Formula  Symmetry  Theory  Minimum plasma frequency over all directions [eV]  Largest principal plasma frequency [eV]  ω_p (E ∥ a) [eV]  Plasma frequency ω_p along b [eV]  ω_p,c [eV]  rms group velocity of electrons at the Fermi energy [10⁵ m/s]
vanadium dioxide  P4_2nm  r2SCAN meta-GGA  2.30  3.18  3.18  3.18  2.30  3.20